{"formula": "Ir(111), with a quarter layer of O in fcc hollows (2×2)", "case": "N atom (bonded to 2 C and Hf; N-C 1.45 Å, N-Hf 2.09 Å) of intact adsorbed HfCp(NMe2)3, coverage 0.98 per nm²", "xc": "RPBE ΔSCF on r2SCAN+rVV10 geometries", "remark": "not checked against measurements; the hole is probably overscreened in this small cell; a charge-transfer final state, so the main line may lie higher", "N 1s core-level shift relative to N bonded to 2 C and Hf in gas-phase HfCp(NMe2)3, with the work function of the adsorbate-free surface added [eV]": 0.19}
{"formula": "amorphous InGaZnO4 (cooled at 270 K/ps)", "case": "In atom (with a share of the trapped electrons; neighbours O at 2.16, 2.20, 2.25 and 2.30 Å; nearest metal Zn at 2.64 Å; 5.22 Å from the defect) at interstitial H (charge -1; as a hydroxyl; nearest metals Ga at 2.5 Å, Ga at 2.6 Å, Zn at 2.6 Å, Ga at 2.8 Å and Zn at 2.9 Å)", "xc": "HSE06 ΔSCF on r2SCAN geometries", "remark": "not checked against measurements; a learned potential made the glass; it may ionize in a larger cell; metals trap two of the electrons, and in HSE06 such forms are almost never as stable as charge +1; without the cell's charged background, about 0.2 eV higher per unit of positive charge", "E_B(In 3d) − ⟨E_B(In 3d, defect-free film)⟩ [eV]": -0.83}
{"formula": "a-HfO2 slab with 6.7 surface OH per nm²", "case": "reaction nPrCOOH → C4H7O2* + H* (by O-H scission; nPrCOOH = butanoic acid), 1.19 nm² cell", "xc": "HSE06-D3(BJ)//r2SCAN+rVV10", "remark": "not checked against measurements; one patch of a glass that a learned potential made; other bonds change too", "reaction energy from the separated reactants to the adsorbed products [eV]": -1.66}
{"formula": "wurtzite ZnO (0001) slab model (space group P63mc, 4 cation layers, no substrate)", "case": "2×2 cell, with 2 × (F⁻ added on the positive face and H⁺ added on the negative face) per 36 Å² cell", "xc": "r2SCAN+rVV10", "remark": "not checked against measurements", "projection of the mid-slab polar displacement onto its bulk direction, normalized by the bulk magnitude [%]": 102, "magnitude of the in-plane cation–anion polar displacement at the film center [Å]": 0.008, "polar shift of the cation sublattice against the anion sublattice at the slab center, toward the positive face [Å]": 0.639}
{"formula": "alpha-quartz SiO2", "sg": "P3221", "case": "interstitial Cu, net spin 0 μB at charge +1 and 1 μB at charge 0", "xc": "HISS", "remark": "one charge is never the lowest (negative U); one vibration describes it poorly; such values missed their lab check", "S_HR in charge state +1, from the geometry of charge state 0": 140, "effective phonon frequency ħΩ for charge state +1 in the +1/0 configuration coordinate diagram [meV]": 20, "effective phonon frequency ħΩ for charge state 0 in the +1/0 configuration coordinate diagram [meV]": 18, "emission linewidth at 0 K for hole capture by the 0 charge state [eV]": 0.65}
{"formula": "splitting of surface-bound SiN into adsorbed nitrogen and silicon atoms on Mo(321)", "xc": "RPBE//rev-vdW-DF2", "remark": "not checked against measurements", "energy change of the surface reaction, each species adsorbed on its own [eV]": -0.59}
{"formula": "SiH2I2 adsorbed on TiN(111) with a full monolayer of NH at the next N lattice sites", "case": "coverage 1.08 per nm², intact", "xc": "vdW-DF2", "remark": "not checked against measurements; an idealized termination; at best metastable, as a reacted form is lower in r2SCAN+rVV10", "E_ads (negative for stable adsorption) [eV]": -0.46}
{"formula": "Lu2Zn17", "sg": "R-3m", "case": "r2SCAN structure", "xc": "LAK", "average Fermi velocity [×10⁵ m/s]": 8.00}
{"formula": "Zn segregated to the coincidence interface between Ru(0001) and Si-terminated 3C-SiC(111)", "case": "substituting on the most compressed Ru site, one solute atom per 0.76 nm², matched at 4:3 surface cells, rotated by 30°, SiC strained by 1.4% and 1.4%", "xc": "r2SCAN", "remark": "not checked against measurements; an idealized interface, with no sites tried inside the SiC", "E_seg relative to a substitutional site in bulk Ru (negative if bound) [eV]": 0.01}
{"formula": "lone Zn atom on substrate-free pristine single-layer graphene", "case": "where it lands", "xc": "r2SCAN+rVV10", "electrons lost by Zn according to Bader charge analysis [e]": 0.02, "site-projected moment of Zn (Hirshfeld scheme) [μ_B]": 0.00, "net spin magnetization [μ_B]": 0, "d_min(Zn–C) [Å]": 3.54}
{"formula": "(012)-oriented Ni2Si surface", "sg": "Pnma", "case": "outer planes as cut: Ni/Ni/Si/Si at depths of 0.0/0.1/0.3/0.5 Å, axes: 5.0 × 3.7 × 7.0 Å", "xc": "optB88-vdW//rev-vdW-DF2", "remark": "not checked against measurements", "surface energy γ [J/m²]": 2.0}
{"formula": "4H phase of TbScO3", "case": "stress-free", "xc": "HSE06 on r2SCAN+rVV10 geometries", "remark": "not checked against measurements; the 4H hexagonal cell's phonons weren't tested", "energy relative to perovskite [meV per formula unit]": 447.4}